CuIrMo2 [Pmm2], at a pressure of 8 GPa by GGA-PBE -> DOS(EF) 0.671 states/eV per atom, Fermi velocity averaged over the Fermi surface 4.080 10⁵ m/s
WSi2 [Fm-3m] by GGA-PBE (remark: doubtful) -> DOS(EF) 0.725 states/eV per atom
TiHfSi2 [Pmc21] by GGA-PBEsol (remark: doubtful) -> DOS(EF) 0.255 states/eV per atom
face-centered cubic Nb by GGA-PBEsol -> DOS(EF) 1.464 states/eV per atom, Fermi velocity averaged over the Fermi surface 5.247 10⁵ m/s